DFT results

At the r²SCAN+rVV10 level, LaSc4Te6 (Cmcm) shows an electric field gradient (EFG) Vzz at lanthanum nuclei of 11.1 ×10²¹ V/m², an EFG asymmetry parameter η at the La site of 0.86, a La quadrupolar coupling constant CQ (absolute value) of 55.1 MHz and a highest La NQR frequency of 10.9 MHz. According to r²SCAN+U, Fe1 Ge2 La1 O7 (P2₁/c, #14) has a number of electrons in occupied 4s states per Ge atom of 0.5, a mean energy of the filled germanium 4s states measured from the valence band edge of -7.17 eV, a number of electrons in occupied 4p states per Ge atom of 1.0, a mean energy of the filled germanium 4p states measured from the valence band edge of -4.01 eV, a number of electrons in occupied 2p states per O atom of 5.0 and a mean energy of the filled oxygen 2p states measured from the valence band edge of -2.36 eV. According to r2SCAN meta-GGA, C1 S5 Sc6 (C2/m, #12) has a bulk modulus B0 of 106 GPa. According to r2SCAN meta-GGA, Ca1 La3 N4 (Pm3̄m, #221) has a density of states at the Fermi level of 0.50 per eV per atom. According to r2SCAN meta-GGA, Mg3 Pd1 (Pnma, #62) has a formation energy from the elements of -0.40 eV/atom. At the r2SCAN meta-GGA level, In1 Sn3 Sr1 (Pnma, #62) shows a formation energy from the elements of -0.26 eV/atom. At the r2SCAN meta-GGA level, ordered ScMg₀.₅Hg₀.₅ (Fm3̄m, #225) shows an orbital-resolved DOS at EF for Sc 3d (eV⁻¹ per Sc atom) of 1.18 and an orbital-resolved DOS at EF for Hg 5d (eV⁻¹ per Hg atom) of 0.054. According to r2SCAN meta-GGA, Au2 C1 N1 Ti4 (P3̄m1, #164) has a volume-specific absorption cross-section σ_abs/V of a small sphere in H₂O (400–700 nm) of 16 μm²/μm³ and a volume-specific absorption cross-section σ_abs/V of a small sphere in H₂O (700–1350 nm) of 4.9 μm²/μm³. According to r2SCAN meta-GGA, Fe1 Mn1 Sn1 Ti1 (F4̄3m, #216) has a CIE L* of 77, an a* of 1, a CIE b* of 5 and a chroma (C*ab) of 6. At the r²SCAN+rVV10 level, Se1 Si1 Ta1 (P4/nmm, #129) (remark: metallic, and in good metals electrons carry most of the heat) shows a bulk-to-shear modulus ratio of 1.66, a vl of 3.76 km s⁻¹, a transverse sound velocity of 2.18 km s⁻¹, an average elastic wave velocity vm of 2.42 km s⁻¹, a Debye characteristic temperature of 272 K and a κph,min of 0.65 W m-1 K-1. According to r2SCAN meta-GGA, Ca8Ir2Sn (C2) has an average QTAIM atomic volume of Ca of 20.8 Å^3, an average QTAIM atomic volume of Ir of 58.8 Å^3 and an average QTAIM atomic volume of Sn of 62.2 Å^3. According to r2SCAN meta-GGA, ilmenite cadmium metastannate (R3̄, #148) has an energy offset between the first and second valence bands of 0.00 eV. According to r2SCAN meta-GGA, ZrTiPd (I4mm) has an average Bader charge of Zr of 0.56 e, an average Bader charge of Ti of 0.92 e and an average Bader charge of Pd of -1.48 e. At the r2SCAN meta-GGA level, K8 Tl10 Zn1 (P4/nnc, #126) shows a number of electrons in occupied 6p states per Tl atom of 2.1 and a mean energy of the filled thallium 6p states measured from the valence band edge of -1.53 eV. According to r²SCAN+U, Cs2 F6 Ni1 S1 (I4/mmm, #139) has a hull distance of 178 meV atom⁻¹ and a crystal density of 4.44 g/cm^3. According to r²SCAN+rVV10, EuSnP (P4/nmm) has a total magnetic moment per atom of 2.24 μB/atom.